We ran r2SCAN+rVV10 on the reaction O-H* + MoCl5 → O-MoCl4* + HCl at a full inhibitor layer of bis(dimethylamino)dimethylsilane (bound by SiMe2(NMe2)2 + H* → SiC4H12N* + C2H7N; 0.7 per nm²) on methylated a-SiO2 (SiOCH model) with 2.8 Si-CH3 and 1.4 OH per nm² (1.45 nm² supercell) (remark: its electronic state is in doubt; one patch of a glass that a learned potential made; the slab may have a lower form) and found that its interatomic distance between the reacting hydrogen and chlorine atoms at the transition state is 1.42 angstrom, its interatomic distance between the reacting molybdenum and oxygen atoms at the transition state is 2.04 angstrom, its interatomic distance between the reacting oxygen and hydrogen atoms at the transition state is 1.40 angstrom and its interatomic distance between the reacting molybdenum and chlorine atoms at the transition state is 2.66 angstrom.
We ran r2SCAN+rVV10 on the reaction O-H* + MoO2Cl2 → O-MoO2Cl* + HCl at a full inhibitor layer of iodoethane (bound by EtI + H* → C2H5* + HI; 4.5 per nm²), less one molecule per cell, on amorphous Al2O3 film surface with an areal OH density of 7.2/nm² (1.11 nm² supercell) (remark: one patch of a glass that a learned potential made; the slab has a lower form) and found that its interatomic distance between the reacting hydrogen and chlorine atoms at the transition state is 1.54 angstrom, its interatomic distance between the reacting molybdenum and oxygen atoms at the transition state is 2.25 angstrom, its interatomic distance between the reacting oxygen and hydrogen atoms at the transition state is 1.23 angstrom and its interatomic distance between the reacting molybdenum and chlorine atoms at the transition state is 3.03 angstrom.
When the reaction O-H* + HfCl4 → O-HfCl3* + HCl at a full inhibitor layer of (dimethylamino)trimethylsilane (bound by SiMe3(NMe2) + H* → SiC3H9* + C2H7N; 3.4 per nm²), less one molecule per cell, on amorphous TiO2 with 4.1 OH per nm² (1.46 nm² cell) is calculated with r2SCAN+rVV10 (remark: one patch of a glass that a learned potential made), the interatomic distance between the reacting hydrogen and chlorine atoms at the transition state is 1.40 angstrom, the interatomic distance between the reacting hafnium and oxygen atoms at the transition state is 2.23 angstrom, the interatomic distance between the reacting oxygen and hydrogen atoms at the transition state is 1.44 angstrom and the interatomic distance between the reacting hafnium and chlorine atoms at the transition state is 2.86 angstrom.